{"compound": "AgHg2AlS4", "space_group": "No. 121", "method": "PET-OMat-S+D3(BJ) (machine-learned potential)", "ΔEf [eV/atom]": -0.50}
{"compound": "Ca4MnFeN4", "space_group": "Cm", "method": "PBEsol", "remark": "not the ground state", "ΔEf [eV/atom]": -0.84}
{"compound": "Ge7S5SeTe", "space_group": "No. 160", "method": "PBEsol", "ΔEf [eV/atom]": -0.24}
{"compound": "MgSb2", "space_group": "No. 33", "method": "LDA", "remark": "doubtful: it includes the strain energy of another functional's geometry", "ΔEf [eV/atom]": -0.08}
{"compound": "Y4Ge2N", "space_group": "No. 139", "method": "LDA", "remark": "doubtful: it includes the strain energy of another functional's geometry", "ΔEf [eV/atom]": -1.23}
{"compound": "MnCoZn4", "space_group": "P4/mmm", "method": "SevenNet-l3i5 (machine-learned potential)", "remark": "doubtful: it relaxed to a cell whose proportions differ from the given one's by over 8%", "ΔEf [eV/atom]": 0.01}
{"compound": "AuGaSSe", "space_group": "No. 24", "method": "LDA", "ΔEf [eV/atom]": -0.36}
{"compound": "NaCuHgSiSSe3", "space_group": "No. 1", "method": "SevenNet-0 (machine-learned potential)", "ΔEf [eV/atom]": -0.49}
{"compound": "Ti2VPt", "space_group": "No. 123", "method": "OFR2", "ΔEf [eV/atom]": -0.54}
{"compound": "Li3Ti3Ir3Sn2Si", "space_group": "No. 44", "method": "mBEEF", "ΔEf [eV/atom]": -0.83}
{"compound": "Bi2Sb2S3", "space_group": "No. 166", "method": "HSE06+D3(BJ)", "ΔEf [eV/atom]": -0.33}
{"compound": "Ta2W3Ti4", "space_group": "No. 164", "method": "HSE06", "remark": "doubtful: it includes the strain energy of another functional's geometry", "ΔEf [eV/atom]": 0.13}